Simulation summary

With MS-B86bl, we obtain for Lu₂NiZn in Amm2 a calculated energy band gap of 0.00 eV.